DFT results

aluminum nitride, defect pair of a S dopant on a N site and the Al vacancy, charge 0, spin 1, about Cs symmetry, nucleus: Al with 4 N at 1.88 to 1.89 Å, 1.88 Å from the atom with the most spin, mean of 2 alike / PBEsol on HSE06 geometries (remark: the isotropic part lacks core polarization) / isotropic ²⁷Al hyperfine coupling a: -12.2 MHz / axial ²⁷Al hyperfine coupling b (A∥ = a + 2b): 0.46 MHz